Simulation summary

[DFT (PBEsol)] rocksalt titanium carbide [Fm3̄m], uniaxial strain ε = +2% along [001] (remark: without LO-TO splitting): highest-frequency Γ mode without LO–TO splitting = 547 cm^-1
[DFT (PBEsol)] Ni₂TlSe₂ [I4/mmm]: bulk resistivity × MFP, c direction = 18.62 10⁻¹⁶ Ω m²
[DFT (PBE)] CrMoN₂ [P3̄m1], P3̄m1 atomic arrangement with 62% mixed pairs (remark: doubtful: the cells may differ in a second way, such as a distortion that only some of them made, so their differences needn't come from the stated change): enthalpy of formation = -0.4 eV atom⁻¹
[DFT (PBE)] Al2AsP [P3m1]: minimum optical phonon frequency ω_min at the Γ point (imaginary modes negative) = 87.80 cm^-1, mean electronic dielectric constant ε∞ = 8.812